DFT results

Calculations on Rh4 Sb3 Sn1 (Pm, No. 6) with r2SCAN meta-GGA yield an elastic constant C46 of 0.6 GPa.

With r²SCAN+rVV10, we obtain for MnTeSe4 (C2/m) an elastic constant C11 of 39.9 GPa, an elastic constant C12 of 14.0 GPa, an elastic constant C13 of 30.0 GPa, an elastic constant C22 of 101 GPa, an elastic constant C23 of 28.4 GPa and an elastic constant C33 of 67.1 GPa.

Calculations on Nb1 Pt1 Ta2 (P42/mmc, No. 131) with r2SCAN meta-GGA yield an elastic constant C11 of 446 GPa, an elastic constant C12 of 122 GPa, an elastic constant C13 of 128 GPa, an elastic constant C33 of 438 GPa, an elastic constant C44 of 74.5 GPa and an elastic constant C66 of 76.9 GPa.

With r2SCAN meta-GGA, we obtain for Co1 Pd2 Te2 (Ibam, No. 72) an elastic constant C11 of 147 GPa, an elastic constant C12 of 51.8 GPa, an elastic constant C13 of 78.7 GPa, an elastic constant C22 of 149 GPa, an elastic constant C23 of 82.9 GPa and an elastic constant C33 of 186 GPa.

Calculations on Ag1 In1 Mg1 Pd1 (F-43m, No. 216) with r2SCAN meta-GGA yield an elastic constant C11 of 119 GPa, an elastic constant C12 of 93.1 GPa and an elastic constant C44 of 60.5 GPa.

With r2SCAN meta-GGA, we obtain for Ba2HoCu4O8 (Cmmm) an elastic constant C44 of 18.3 GPa, an elastic constant C55 of 84.5 GPa and an elastic constant C66 of 59.4 GPa.

With r2SCAN meta-GGA, we obtain for BaMg2(BO3)2 (P-1) an elastic constant C11 of 133 GPa, an elastic constant C12 of 64.0 GPa, an elastic constant C13 of 69.8 GPa, an elastic constant C22 of 160 GPa, an elastic constant C23 of 61.5 GPa and an elastic constant C33 of 71.3 GPa.

With r2SCAN meta-GGA, we obtain for Al4 Zn2 Zr3 (C2/m, No. 12) an elastic constant C44 of 97.5 GPa, an elastic constant C55 of 66.1 GPa, an elastic constant C66 of 94.3 GPa, an elastic constant C15 of -8.6 GPa, an elastic constant C25 of 8.2 GPa and an elastic constant C35 of -20.5 GPa.

With r²SCAN+U, we obtain for Cr1 In2 Mn1 O6 (P1, No. 1) an elastic constant C45 of -4.4 GPa, an elastic constant C46 of -5.5 GPa and an elastic constant C56 of -7.1 GPa.

With r2SCAN meta-GGA, we obtain for Y2ZrPd3Al3 (Amm2) an elastic constant C44 of 43.1 GPa, an elastic constant C55 of 49.3 GPa and an elastic constant C66 of 66.5 GPa.

With r2SCAN meta-GGA, we obtain for Cu1 Pt9 Ti2 (P4/mmm, No. 123) an elastic constant C11 of 354 GPa, an elastic constant C12 of 198 GPa, an elastic constant C13 of 202 GPa, an elastic constant C33 of 346 GPa, an elastic constant C44 of 118 GPa and an elastic constant C66 of 115 GPa.

Calculations on As4 Sc3 Y1 (Cmmm, No. 65) with r2SCAN meta-GGA yield an elastic constant C11 of 164 GPa, an elastic constant C12 of 33.6 GPa, an elastic constant C13 of 68.2 GPa, an elastic constant C22 of 199 GPa, an elastic constant C23 of 33.5 GPa and an elastic constant C33 of 164 GPa.

With r2SCAN meta-GGA, we obtain for argentic fluoride (AgF2) (Cmce, No. 64) an elastic constant C44 of 22.2 GPa, an elastic constant C55 of 47.2 GPa and an elastic constant C66 of 5.0 GPa.

Calculations on Ag1 Cu1 Te3 Ti1 (C2/m, No. 12) with r²SCAN+rVV10 yield an elastic constant C44 of 33.1 GPa, an elastic constant C55 of 22.8 GPa, an elastic constant C66 of 11.1 GPa, an elastic constant C15 of 10.2 GPa, an elastic constant C25 of 8.1 GPa and an elastic constant C35 of 8.2 GPa.

Calculations on Fe2 O9 Pt1 Sr3 (P-3m1, No. 164) with r²SCAN+U yield an elastic constant C11 of 268 GPa, an elastic constant C12 of 107 GPa, an elastic constant C13 of 98.6 GPa, an elastic constant C33 of 275 GPa, an elastic constant C44 of 74.8 GPa and an elastic constant C14 of 12.2 GPa.

Calculations on Au2 Ba1 S1 Se3 Sn1 (P1, No. 1) with r²SCAN+rVV10 yield an elastic constant C44 of 14.8 GPa, an elastic constant C55 of 17.1 GPa, an elastic constant C66 of 7.4 GPa, an elastic constant C14 of 1.5 GPa, an elastic constant C15 of 7.3 GPa and an elastic constant C16 of -2.6 GPa.